| formula | space group | system | functional | result |
|---|---|---|---|---|
| Si5CGe4 | P1, #1 | - | GFN1-xTB (tight binding) | density of states within about 0.4 eV of the Fermi level 0.074 states/eV per atom |
| Fe2CaBa3O9 | P-3m1, #164 | neutral Ca on the Fe site (Ca_{Fe}), supercell size: 30 atoms | r2SCAN | mean outward shift of the defect site's first shell of neighbours 0.279 Å; largest shift of a host atom 0.311 Å |